Q: What does HSE give for Cu_Ni in Nb3Ni in Pm-3n, #223 (1 in 8)?
A: The electronic density of states near the Fermi level (within about 0.4 eV) is 0.842 states/eV per atom.

Q: What does PET-OMAD-S (machine-learned potential) give for Zn_Ga in LaRhGa in P4/nmm, #129 (1 in 8)?
A: The ΔE_sub is 0.67 eV.